Simulation summary

Formula  System  Functional  Remark  Result
H absorbed interstitially below the TiN(100) surface  energetically most favourable site 2.15–4.3 Å into the slab, at 1.4 H atoms per square nanometre  BEEF-vdW on rescaled rev-vdW-DF2 geometries  the same calculation in rev-vdW-DF2 missed its lab check on pure metals  absorption energy (H taken from gaseous ½ H2, negative if exothermic) 2.48 eV
interstitial H in the Pd(111) subsurface  energetically most favourable site 2.15–4.3 Å into the slab, at 1.7 H atoms per square nanometre  rev-vdW-DF2  -  absorption energy (H taken from gaseous ½ H2, negative if exothermic) -0.03 eV
subsurface interstitial H under the Si-terminated C49-TiSi2(021) surface  axes a < c < b, 1.2 H atoms/nm², most stable site 2.37 to 4.73 Å deep  rev-vdW-DF2  this method missed its lab check on pure metals; the real surface would probably be partly covered by its own adatoms  absorption energy (H taken from gaseous ½ H2, negative if exothermic) 0.87 eV; energy relative to H on the surface 1.22 eV
interstitial P in the Ir(100) subsurface  energetically most favourable site 2.15–4.3 Å into the slab, at 1.7 P atoms per square nanometre  rev-vdW-DF2  this method missed its lab check on pure metals; the real surface reconstructs, unlike this one; a host atom moved far off its site  absorption energy (P taken from gaseous PH3 minus 3/2 H2, negative if exothermic) 1.59 eV
subsurface Si_i in CuAl2(001) (θ phase, Al termination)  energetically most favourable site 2.15–5 Å into the slab, at 1.4 Si atoms per square nanometre  r2SCAN+rVV10 on rescaled rev-vdW-DF2 geometries  the same calculation in rev-vdW-DF2 missed its lab check on pure metals; metastable, as a structure with a displaced host atom lies lower  absorption energy (Si taken from solid Si, negative if exothermic) 2.15 eV; energy relative to Si on the surface 2.11 eV